Calculated properties

compound, space group, case, theory, remark, result
Pt₃ZnO₆, Cmmm, -, r²SCAN + SOC, "The undoped crystal's own electrons and holes change the coefficient by 10 μV/K or more up to 10¹⁹ per cm³ at 600 K and up to 10²⁰ at 900 K, and the second set's often at heavier doping and lower temperature too. Those values hang on the gap, and on giving electrons and holes the same relaxation time. r2SCAN usually makes a gap too narrow. HSE06 gives these bands a gap of 1.12 eV", Seebeck coefficient along c at zero doping and T = 300 K 773 μV K⁻¹; Seebeck coefficient along c at zero doping and T = 600 K 418 μV K⁻¹; Seebeck coefficient along c at zero doping and T = 900 K 291 μV K⁻¹
BiRbSiS₄, P2₁/c, hole carriers, r²SCAN + SOC, -, thermoelectric power at 600 K and a carrier density of 1e+18 cm⁻³ 753 μV K⁻¹; thermoelectric power at 600 K and a carrier density of 1e+19 cm⁻³ 554 μV K⁻¹; thermoelectric power at 600 K and a carrier density of 1e+20 cm⁻³ 357 μV K⁻¹; thermoelectric power at 600 K and a carrier density of 1e+21 cm⁻³ 166 μV K⁻¹
WMo3Te2S6, P-6m2, holes, r²SCAN + SOC, "The undoped crystal's own electrons and holes change the coefficient by 10 μV/K or more up to 10²⁰ per cm³ at 300 K, up to 10²⁰ at 600 K and up to 10²¹ at 900 K, and the second set's often at heavier doping and lower temperature too. Those values, of which some even have their sign reversed, hang on the overlap, and on giving electrons and holes the same relaxation time. r2SCAN can close a real gap", thermoelectric power at 300 K and a carrier density of 1e+18 cm⁻³ 21 μV K⁻¹; thermoelectric power at 300 K and a carrier density of 1e+19 cm⁻³ 22 μV K⁻¹; thermoelectric power at 300 K and a carrier density of 1e+20 cm⁻³ 34 μV K⁻¹; thermoelectric power at 300 K and a carrier density of 1e+21 cm⁻³ 15 μV K⁻¹
UH₁₂C₈O₆, P1̄, conduction-band electrons, HSE06 + SOC, "The electrons are so heavy that they may hop rather than move in bands, which the calculation assumes", peak relaxation-time-normalized power factor at 300 K 0.54 ×10¹⁰ W/(m K² s); peak relaxation-time-normalized power factor at 600 K 0.34 ×10¹⁰ W/(m K² s); peak relaxation-time-normalized power factor at 900 K 0.26 ×10¹⁰ W/(m K² s)